Computed values

When protonated Ge-containing GaPO$_{4}$ with the ATO topology is calculated with r2SCAN-D4, the NH$_{3}$ binding energy is 123 kJ/mol, the H$_{2}$O binding energy is 83.4 kJ/mol and the PH$_{3}$ binding energy is 48.0 kJ/mol.

We ran the DFT code (rVV10) on ATO-type AlAsO4 with Si and a proton and found that its NH$_{3}$ binding energy is 140 kJ/mol, its PH$_{3}$ binding energy is 72.0 kJ/mol, its density ρ is 2.52 g/cc and its maximum free sphere diameter D$_{f}$ is 4.2 angstrom.